Calculated properties

rev-vdW-DF2 run on adsorbed Mo atom on F-covered Mo(321) (F coverage 5.4 nm⁻²), surface cell area 1.11 nm² finished: shortest bond between an Mo atom of the adsorbate and an Mo atom of the surface = 2.40 Å